Nd3Pt3Bi4 (R3m) by r2SCAN (remark: 4f moments left out) -> net magnetic moment μ 0.00 μ_B/atom
Cu2ZnTiS4 (I-4) by HSE06 -> computed smallest valence-to-conduction band separation at the same k-point 2.19 eV